We ran transition-state theory on ωB97M-V//r2SCAN+rVV10 on the reaction Co(C5H5)* + H2 → CoH* + CpH on amorphous SiO<sub>2</sub> at 4.1 OH·nm⁻² bearing the O-Co(C<sub>5</sub>H<sub>5</sub>)* species left when Cp2Co reacts with O-H* and gives off C5H6 (surface cell area 1.45 nm², p = 10 Pa) (remark: not checked against measurements; a spin crossing wasn't calculated; one patch of a glass that a learned potential made; the precursor's own reaction is doubtful; the product can fall back, so it assumes a further step that takes 1 s; the slab has a lower form) and found that its log10 of the net rate per site in s⁻¹, ignoring competing reactions (150 °C) is -14.9, its log10 of the net rate per site in s⁻¹, ignoring competing reactions (250 °C) is -10.7, its log10 of the net rate per site in s⁻¹, ignoring competing reactions (350 °C) is -7.9 and its log10 of the net rate per site in s⁻¹, ignoring competing reactions (450 °C) is -6.1.
We ran transition-state theory on optB88-vdW//r2SCAN+rVV10 on MoCl5 adsorbed on a full inhibitor layer of diethyl disulfide (bound by Et2S2 → 2 C2H5S*; 2.8 per nm²), less one molecule per cell, on clean TiN (100) facet (1.78 nm² supercell) (remark: not checked against measurements; the adsorbed precursor is ionized, so this holds only at about one per cell; with estimated vibrations) and found that its Arrhenius activation energy of molecular desorption (400 °C) is 1.63 eV, its log10 of the rate constant of molecular desorption in s⁻¹ (250 °C) is 1.2, its log10 of the rate constant of molecular desorption in s⁻¹ (400 °C) is 4.7 and its log10 of the rate constant of molecular desorption in s⁻¹ (550 °C) is 6.9.
When the reaction HfCp(NMe2)3 → C11H22HfN3* + H* (by C-H scission; HfCp(NMe2)3 = (cyclopentadienyl)tris(dimethylamido)hafnium) at a full inhibitor layer of octylphosphonic acid (bound by OctPO3H2 → PC8H18O3* + ½ H2; 5.4 per nm²) on bare W(110) (1.48 nm² cell, gas at 10 Pa) is calculated with transition-state theory on optB88-vdW//r2SCAN+rVV10 (remark: not checked against measurements; a surface atom is drawn up, over an unknown barrier; from a constrained structure, not a true saddle; with estimated vibrations), the log10 of the rate constant of the reaction from the adsorbed state in s⁻¹ (250 °C) is -98.4.
We ran transition-state theory on r2SCAN+rVV10 on the reaction [C6H5N]H* + LaCp3 → [C6H5N]La(C5H5)2* + CpH (LaCp3 = tris(cyclopentadienyl)lanthanum) at a full inhibitor layer of aniline (bound by aniline + OH* → C6H6N* + H2O; 4.2 per nm²), less one molecule per cell, on amorphous HfO2 with 6.7 OH per nm² (1.19 nm² cell, gas at 10 Pa) (remark: not checked against measurements; one patch of a glass that a learned potential made; with estimated vibrations) and found that its Arrhenius activation energy of the reaction from the adsorbed state (250 °C) is 1.99 eV, its log10 of the prefactor of the reaction from the adsorbed state in s⁻¹ (250 °C) is 13.1, its log10 of the rate constant of the reaction from the adsorbed state in s⁻¹ (250 °C) is -6.0, its log10 of the reverse rate constant in s⁻¹ (250 °C) is 10.5 and its log10 of the reaction probability per collision (250 °C) is -15.1.
When the reaction Ru(PhEt)(Et-chd) → Ru(PhEt)* + Et-chd* (Ru(PhEt)(Et-chd) = (1-ethyl-1,4-cyclohexadiene)(ethylbenzene)ruthenium) at a full inhibitor layer of aniline (bound by aniline → C6H6N* + ½ H2; 5.4 per nm²), less one molecule per cell, on bare copper(111) (surface cell area 1.48 nm², p = 10 Pa) is calculated with transition-state theory on r2SCAN+rVV10 (remark: not checked against measurements; a surface atom is drawn up, over an unknown barrier; from a constrained structure, not a true saddle; the inhibitors move aside, over an unknown barrier; with estimated vibrations), the Arrhenius activation energy of the reaction from the adsorbed state (250 °C) is 3.36 eV, the log10 of the prefactor of the reaction from the adsorbed state in s⁻¹ (250 °C) is 15.9, the log10 of the rate constant of the reaction from the adsorbed state in s⁻¹ (250 °C) is -16.5 and the log10 of the reaction probability per collision (250 °C) is -29.8.
We ran optB88-vdW//r2SCAN+rVV10 on the reaction Ir(MeCp)(chd) → C12H14Ir* + H* (by C-H scission; Ir(MeCp)(chd) = (1,3-cyclohexadiene)(methylcyclopentadienyl)iridium) on bare ruthenium(0001) (1.01 nm² supercell) (remark: not checked against measurements) and found that its reaction energy (from the separated reactants to the adsorbed products, with the surface annealed) is -3.23 eV.